Calculated properties

- aqueous conversion of [Mn(HO2)2(H2O)4] (octahedral, sextet, ligand bound by 2 O, protonated at O ×2) to [Mn(HO2)(H2O2)(OH)(H2O)2] (trigonal bipyramidal, sextet, ligand bound by 1 O and 1 OH, protonated at O ×2 and coordinated O), balanced by liquid water; ligand, in any protonation state: peroxide: r2SCAN-D4/SMD//B3LYP-D4 with no outer waters (remark: not checked against measurements) standard Gibbs energy difference (products − reactants) at 25 °C 4.9 kJ mol⁻¹
- aqueous conversion of [Bi(C2H3N3)(OH)(H2O)6]²⁺ (dodecahedral, singlet, ligand bound by 1 ring N, protonated at ring N) to [Bi(C2H3N3)(OH)(H2O)5]²⁺ (capped trigonal prismatic, singlet, ligand bound by 1 ring N, protonated at ring N), balanced by liquid water; ligand, in any protonation state: 1,2,4-triazole: ωB97M-V/SMD//B3LYP-D4 with 12 explicit outer waters and a learned potential's vibrations (remark: not checked against measurements; unsure by about 10 kJ/mol) standard Gibbs energy difference (products − reactants) at 25 °C 21.0 kJ mol⁻¹